PET-OMat-S (machine-learned potential) predicts that Sn3Si5 [Pmm2] has a lowest optical phonon frequency at Γ (imaginary shown as negative) of 48.12 cm^-1.
MEAM (force field) gives w-AlN (-1.5% biaxial strain in the (0001) plane) a lowest optical phonon frequency at Γ (imaginary shown as negative) of 175.6 cm^-1.
SevenNet-0 (machine-learned potential) gives orthorhombic AuNiSe<sub>2</sub> [Amm2] a lowest optical phonon frequency at Γ (imaginary shown as negative) of -78.58 cm^-1.
GFN1-xTB (tight binding) predicts that zinc-blende GaAs [F-43m] (+6.75% shear strain between [110] and [001]) has a lowest optical phonon frequency at Γ (imaginary shown as negative) of 199.6 cm^-1.